First-principles data

Cu2AuTe6 (P-31m); DFT (LDA); ΔEf: -0.07 eV per atom
V5NiSi2 (P-4m2); DFT (r2SCAN); ΔEf: -0.47 eV per atom
CoCuBi (F-43m); r2SCAN+rVV10 (remark: doubtful: it includes the strain energy of another functional's geometry); ΔEf: 0.72 eV per atom
Fe7Ni3 (C2/m); DFT-PBEsol; ΔEf: 0.04 eV per atom